Calculated properties

compound; method; remark; result
BaF2(111)/RbSmSe2(0001) heterojunction; r²SCAN+rVV10 with HSE06 band edges; 4f levels left out; "valence band offset Ev(BaF2) − Ev(RbSmSe2) -6.07 eV; conduction band offset Ec(BaF2) − Ec(RbSmSe2) 0.251 eV"
InTe(111) on top of MgAl2O4(111); r²SCAN+rVV10; -; "shortest distance across the interface 2.18 angstrom; interface dipole 1.99 eV"
Al(100) on top of MgS(100); r²SCAN+rVV10; this method failed a lab check: work of separation; separation work 0.412 J m⁻²
Ba2Nb5O9(001) on top of Zn2SnO4(010) [spinel (110)]; r²SCAN+rVV10; this method failed a lab check: work of separation; separation work 2.18 J m⁻²
MgGeN2(010)/Bi2MoO6(100) heterojunction; r²SCAN+rVV10 with HSE06 band edges; -; "valence band offset Ev(MgGeN2) − Ev(Bi2MoO6) 0.272 eV; conduction band offset Ec(MgGeN2) − Ec(Bi2MoO6) 1.39 eV"
P63/mmc Ti3Al(10-10) on F-43m BAs(110); r²SCAN+rVV10; -; "shortest distance across the interface 2.28 angstrom; interface dipole -0.351 eV"
interface of GaN with AlxGa1−xN (x = 0.5625), pseudomorphic on AlN(0001); HSE06+SOC; this method failed a lab check: barrier for holes; valence band offset Ev(GaN) − Ev(Al0.5625Ga0.4375N) 0.525 eV
BaTe(100) on top of CdTe(110); r²SCAN+rVV10; -; "separation work 0.291 J m⁻²; shortest distance across the interface 2.95 angstrom; interface dipole -1.09 eV"